ZnBe2N2 (R-3m) was studied in HSE06, where its calculated smallest direct gap equals 2.88 eV, its D$_{calc}$ equals 4.17 g cm⁻³ and its signed distance to the hull of all other phases (positive above) equals 160 meV per atom. orthorhombic GdAlWO$_6$ (Pna2$_1$) was studied in r²SCAN+U, where its ΔH$_f$ equals -3.08 eV/atom. monoclinic LaCrSbO$_6$ (C2/c) was studied in r²SCAN+U, where its ΔH$_f$ equals -2.47 eV/atom. Within PBE0, hexagonal La(CO$_3$)F (lanthanum carbonate fluoride) (P-62m) is found to have a mean atomic volume of 12.4 Å³ per atom. CsBiHf2O6 (Pmc21) was studied in PBEsol, where its ΔH$_f$ equals -2.66 eV/atom. Experiment gives Fe2O3 (hexagonal, R-3c) a density of 5.25 g/cm³ (298 K). Within r²SCAN+U, Fe2O3 (Pna21) is found to have a D$_{calc}$ of 4.97 g cm⁻³. Within PBE, orthorhombic Rb$_3$BO$_3$ (rubidium orthoborate) (Cmcm) is found to have a magnetization M of 0.00 μB per atom. Within r²SCAN+rVV10, rhombohedral GaS (gallium monosulfide) (R-3m) is found to have a magnetization M of 0.00 μB per atom. hexagonal Sc$_2$Co$_3$In (P6$_3$/mmc) was studied in r²SCAN, where its largest atomic magnetic moment equals 1.76 μB, its net magnetization equals 0.47 T, its magnitude of the spin polarization at the Fermi level equals 57 % and its energy of the lowest non-ferromagnetic order relative to the ferromagnetic state equals 16 meV per magnetic atom. calomel (mercury monochloride) was studied in HSE06, where its calculated smallest direct gap equals 3.93 eV. NaIr4B4 (P42/n) was studied in PBE, where its ΔH$_f$ equals -0.30 eV/atom. Measurements on Gd5Pd2 (Fd-3m) find a saturation moment per atom of 4.93 μB. Within r²SCAN, Gd5Pd2 (C2/c) is found to have a largest atomic magnetic moment of 7.33 μB, a net magnetization of 2.35 T, a magnitude of the spin polarization at the Fermi level of 35 % and an energy of the lowest non-ferromagnetic order relative to the ferromagnetic state of 17 meV per magnetic atom.